DFT results

| compound | space group | case | theory | remark | result |
|---|---|---|---|---|---|
| ZrCu4Mg | F-43m | - | LDA | - | mean density of states in a window of roughly ±0.2 eV centred on E_F 0.436 states/eV per atom |
| NbWMo4 | Cmmm | - | WC | - | mean density of states in a window of roughly ±0.2 eV centred on E_F 0.510 states/eV per atom |
| D023 Pd3In | - | (001) biaxial strain, ε = -1% | PBEsol | doubtful: the average over energy may be far from the value at the Fermi level itself, and can even change the other way | mean density of states in a window of roughly ±0.2 eV centred on E_F 0.478 states/eV per atom |
| rutile tungsten dioxide | P42/mnm | - | SCAN | - | mean density of states in a window of roughly ±0.2 eV centred on E_F 0.279 states/eV per atom |
| Zr2HgAl | P4/mmm | - | r²SCAN | - | mean density of states in a window of roughly ±0.2 eV centred on E_F 0.694 states/eV per atom; mean Fermi speed 4.229 10⁵ m/s; G_VRH 45.78 GPa; Hill Young's modulus E_H 120.5 GPa; elastic tensor component C11 145.4 GPa; elastic tensor component C12 88.52 GPa |
| Y5CoHg4 | P4/mmm | - | r²SCAN | - | mean density of states in a window of roughly ±0.2 eV centred on E_F 0.641 states/eV per atom; near-E_F spin polarization 1.86 %; maximum local spin moment 1.632 μB |
| Fe2Sb3 | R-3c | - | PBEsol | - | mean density of states in a window of roughly ±0.2 eV centred on E_F 0.743 states/eV per atom; near-E_F spin polarization -25.08 %; maximum local spin moment 0.527 μB |
| Ni3Se | Cmcm | cell parameters taken from Pd3Se | vdW-DF2 | - | mean density of states in a window of roughly ±0.2 eV centred on E_F 1.631 states/eV per atom; near-E_F spin polarization -31.72 %; maximum local spin moment 0.155 μB |
| MnFe3Si4 | R3 | +1.6% biaxial strain in (0001), no Poisson relaxation | r²SCAN | - | mean density of states in a window of roughly ±0.2 eV centred on E_F 0.592 states/eV per atom; near-E_F spin polarization -76.37 %; maximum local spin moment 2.029 μB |
| YZnIn | P-6m2 | - | AM05 | - | mean density of states in a window of roughly ±0.2 eV centred on E_F 0.612 states/eV per atom; mean Fermi speed 5.241 10⁵ m/s |
| Zr3AlN | Cmcm | - | r2SCAN+rVV10 | - | mean density of states in a window of roughly ±0.2 eV centred on E_F 0.525 states/eV per atom |
| Co3Ni2Cu2 | R3m | pressure: 9 GPa | LDA | - | mean density of states in a window of roughly ±0.2 eV centred on E_F 0.940 states/eV per atom; near-E_F spin polarization -61.32 %; maximum local spin moment 1.537 μB |
| Ca3Au2AgTl3 | P-62m | - | TM | doubtful | mean density of states in a window of roughly ±0.2 eV centred on E_F 0.542 states/eV per atom |
| Au6BBi2 | Fm-3m | - | HSE06 | doubtful | mean density of states in a window of roughly ±0.2 eV centred on E_F 0.397 states/eV per atom |
| MoSnO2 | P3m1 | - | HSE06 | - | mean density of states in a window of roughly ±0.2 eV centred on E_F 0.288 states/eV per atom; mean Fermi speed 7.305 10⁵ m/s |
| MnRuI6 | C2/m | - | r2SCAN+rVV10 | - | mean density of states in a window of roughly ±0.2 eV centred on E_F 0.500 states/eV per atom; near-E_F spin polarization -6.34 %; maximum local spin moment 4.327 μB |